Calculations on an O atom (bonded to 2 In and 1 Ga; to 3 In and 1 Ga without the defect; 3.30 Å from the defect) at an O vacancy holding two H (charge +2; as one H on metal and a hydroxyl; the missing O was bonded to 2 In, 1 Ga and 1 Zn; nearest metals Zn at 2.0 Å, Ga at 2.1 Å, In at 2.6 Å, In at 2.7 Å and Ga at 3.3 Å) in InGaZnO4 (amorphous, low density, 4.75 g/cm³) with DFT (r2SCAN) (remark: not checked against measurements; a learned potential made the glass; without the cell's charged background, about 0.2 eV higher per unit of positive charge; with the core hole its sign may differ) yield an initial-state O 1s binding-energy shift (relative to its element's mean in the defect-free film) of -0.18 eV and an initial-state O 1s binding-energy shift (relative to the same atom without the defect) of 0.07 eV. With optB88-vdW//r2SCAN+rVV10, we obtain for MoO2Cl2 adsorbed on a full inhibitor layer of butyltrihydroxysilane (bound by Si(nBu)(OH)3 + H* → SiC4H11O2* + H2O; 2.8 per nm²) on amorphous SiO2 with 4.1 OH per nm² (1.45 nm² cell) (remark: not checked against measurements; one patch of a glass that a learned potential made; the slab has a lower form) a molecular adsorption energy (negative if bound) of -1.05 eV.